Calculated properties

## Ca₂H₅Ir (I4mm)
DFT-PBEsol results
remark: doubtful
static dielectric constant: 13.7

## LiSTl (P3m1)
DFT (LDA) results
hole mass (harmonic mean over directions): 0.364 m_e

## Hf₂InN (P6₃/mmc), (11-20) biaxial strain, ε = +2%
DFT-r2SCAN results
density of states within about 0.2 eV of the Fermi level: 0.355 states/eV per atom
energy relative to the unstrained cell: 13.02 meV/atom
mean in-plane stress, positive in tension: 5.957 GPa

## O₂Te (Fdd2), (001) biaxial strain, ε = +1%
DFT-PBEsol results
static dielectric constant: 19.8
observed: unstrained O2Te (P41212): static permittivity 23.4 (single crystal, 298 K)

## Al₃As₂InP₂ (P-4m2), ε_[110] = +2%, uniaxial
DFT-r2SCAN results
remark: without LO-TO splitting
highest zone-center phonon: 422 cm-1

## Ag₂CdS₄Zr (I-42m), (100) biaxial strain, ε = -0.5%
DFT-r2SCAN results
lowest optical phonon at the zone centre (negative if imaginary): 36.07 cm⁻¹

## Sr4CdO5 (I4/mmm)
PBEsol+D3(BJ) results
electron effective mass: 0.44 m_e

## Hg₃SeTe₃Zn (R3m)
PET-MAD-S 1.6 (machine-learned potential) results
shear modulus (Hill average): 16.11 GPa
Young's modulus (Hill average): 42.91 GPa
elastic constant C11: 70.79 GPa
elastic constant C12: 32.85 GPa
elastic constant C13: 26.08 GPa
elastic constant C33: 71.84 GPa